First-principles data

* CuGa2O3(OH) (space group Pmn21): r²SCAN+D4 shear modulus 59 GPa, Young's modulus 156 GPa
* MoGaAl (space group Cmcm, orthorhombic): r2SCAN shear modulus 109 GPa, Young's modulus 267 GPa
* ordered Ta₀.₅Nb₀.₅Ru₃ (space group Fm3̄m, cubic): r2SCAN shear modulus 138 GPa, Young's modulus 359 GPa
* Sb₂P₂TeO₈(PO₄)₂(P₂O₇) (space group R3̄, rhombohedral): r²SCAN+rVV10 shear modulus 49 GPa, Young's modulus 112 GPa
* Sc₂TaAgC₂ (space group P6₃/mmc, hexagonal): r2SCAN shear modulus 68 GPa, Young's modulus 174 GPa
* ordered Ta₅Te₂.₅Se₆.₅ (space group Cm, monoclinic): r²SCAN+rVV10 shear modulus 40 GPa, Young's modulus 100 GPa
* YICl₂ (space group Cmcm, orthorhombic): r²SCAN+rVV10 shear modulus 15 GPa, Young's modulus 38 GPa
* BaLaY₄O₈ (space group Pmn2₁, orthorhombic): PBEsol shear modulus 65 GPa, Young's modulus 168 GPa
* BaAl2O(BO3)2 (space group R32): r2SCAN shear modulus 29 GPa, Young's modulus 80 GPa
* ZrTa₄As (space group P4/nmm, tetragonal): PBEsol shear modulus 62 GPa, Young's modulus 163 GPa
* Ta₄Nb₄NiBeSi₂ (space group P4/nbm, tetragonal): r2SCAN shear modulus 129 GPa, Young's modulus 321 GPa
* UOCl₄ (space group I4/m, tetragonal): r2SCAN shear modulus 9 GPa, Young's modulus 23 GPa
* K₂Ba₅F₁₂ (space group P1, triclinic): r²SCAN+rVV10 shear modulus 15 GPa, Young's modulus 41 GPa
* Hf₂Ta₄Al₇ (space group R3̄m, rhombohedral): r2SCAN shear modulus 100 GPa, Young's modulus 247 GPa
* Zn₂BeS₃ (space group Cc, monoclinic): r²SCAN+rVV10 shear modulus 43 GPa, Young's modulus 111 GPa
* Ba₇Mg₂Au₁₀ (space group Immm, orthorhombic): r2SCAN shear modulus 16 GPa, Young's modulus 41 GPa
* BaYGe (space group Pnma, orthorhombic): r2SCAN shear modulus 21 GPa, Young's modulus 53 GPa
* stannite-type Cu₂CdSiTe₄: r²SCAN+rVV10 shear modulus 24 GPa, Young's modulus 62 GPa
* SrSeO3 (space group Pnma): r²SCAN+rVV10 shear modulus 33 GPa, Young's modulus 83 GPa
* Lu12Zr11PO41N (space group P1): r2SCAN shear modulus 51 GPa, Young's modulus 133 GPa
* Na₅TlCo₂Hf₂V₆O₂₄ (space group C2, monoclinic): r2SCAN shear modulus 35 GPa, Young's modulus 91 GPa
* La₄Gd₁₂Al₁₆O₄₇ (space group Pm, monoclinic): r2SCAN shear modulus 119 GPa, Young's modulus 296 GPa
* Bi₄Sb₃Br₂₁ (space group R3̄, rhombohedral): r²SCAN+rVV10 shear modulus 6 GPa, Young's modulus 15 GPa
* ThCo (space group I41/amd): r²SCAN+rVV10 shear modulus 18 GPa, Young's modulus 52 GPa